DFT results

At the PBEsol on rescaled r2SCAN geometries level, oxygen trapped by the niobium vacancy in NbSi2 in P6_222, #180 (nearest neighbors of O: 3 Si) (remark: not checked against measurements) shows an interstitial O–vacancy binding energy without zero-point correction (positive = attractive) of 1.62 eV and an O–vacancy binding energy (relative to interstitial O, positive for attraction, with r2SCAN ZPE correction) of 1.62 eV.